DFT results

Calculations on a Ga atom (bonded to 4 O; 3.82 Å from the defect) at an O vacancy (charge +2; the missing O was bonded to 3 In and 1 Ga; nearest metals In at 2.2 Å, Ga at 2.4 Å, In at 2.4 Å, In at 2.6 Å and Ga at 3.4 Å) in a-InGaZnO$_4$ with LAK on r²SCAN geometries (remark: such values missed their lab check; a learned potential made the glass) yield a quadrupole coupling C_Q of ⁷¹Ga of -23.9 MHz.